We ran r2SCAN with HSE06 band edges on a Lu interstitial in BaLu₂O₄ (#62) (at the chemical potential limit most favorable to the defect) (remark: further charges may be stable) and found that its ΔHf (EF = E_VBM + Eg/2) is 1.30 eV. We ran r2SCAN with spin–orbit coupling on Mn6RhPt (P4/mmm) and found that its magnetocrystalline anisotropy K is 6.11 MJ/m³, its E_MCA is 0.72 meV per magnetic atom, its magnetocrystalline anisotropy field μ₀H_A is 21 T, its dimensionless magnetic hardness (κ) is 3.79 and its theoretical maximum energy product is 106 kJ/m³. We ran r2SCAN+rVV10 on Cd₂NpSe₆Tl₃ (#12) and found that its mean atoms-in-molecules (AIM) basin volume for Tl is 29.0 Å^3, its mean atoms-in-molecules (AIM) basin volume for Cd is 18.2 Å^3, its mean atoms-in-molecules (AIM) basin volume for Np is 19.7 Å^3 and its mean atoms-in-molecules (AIM) basin volume for Se is 30.1 Å^3. When Ti substituting for Nb in Nb₃O₂₄Sc₁₁ (#1) (Wyckoff position 1a at (0.75, 0.75, 0.75), chemical potentials most favourable to the defect) is calculated with r2SCAN with HSE06 band edges, the ΔHf (EF = E_VBM + Eg/2) is -0.04 eV. When AmAu₃Pd₂ (#191) is calculated with DFT (r2SCAN), the Au quadrupolar coupling constant CQ (absolute value) is 314 MHz and the highest pure quadrupole resonance frequency of gold is 178 MHz. When AlCo₈Nb₃ (#156) is calculated with r2SCAN with spin–orbit coupling, the orbital moment μL of Al for spins parallel to the c axis is -0.002 μ_B and the Al orbital magnetic moment (spin quantization axis along a) is -0.004 μ_B. When the SiO₂(101) (P4₁2₁2)/CaPtF₆(01-12) interface is calculated with r2SCAN+rVV10, the W_sep is 1.62 J m-2 and the interface dipole is -0.38 eV. When the 193Ir Mössbauer spectrum of AlCaIrZn (#36) is calculated with DFT (r2SCAN), the Ir quadrupole splitting is -0.80 mm/s, the electric field gradient Vzz at Ir is -4.97 ×10²¹ V/m² and the EFG asymmetry parameter η at the Ir site is 0.55. When Ag₅Au₂ (#15) is calculated with DFT (r2SCAN), the electric field gradient Vzz at Au is 2.22 ×10²¹ V/m², the EFG asymmetry parameter η at the Au site is 0.53, the Au quadrupolar coupling constant CQ (absolute value) is 29.3 MHz and the highest pure quadrupole resonance frequency of gold is 15.3 MHz. When CrNi₁₄Pt (#123) is calculated with r2SCAN with spin–orbit coupling, the magnetocrystalline anisotropy K is 0.037 MJ/m³ and the E_MCA is 0.0027 meV per magnetic atom. We ran DFT (r2SCAN) on GeLaZn (#109) and found that its V/N is 23.1 Å³ per atom. When GeN₂Sr₆ (#12) is calculated with r2SCAN+rVV10, the energy above the ground-state hull is 85 meV atom⁻¹, the cohesive energy of the solid is 3.43 eV atom⁻¹ and the theoretical density is 3.72 g/cm³.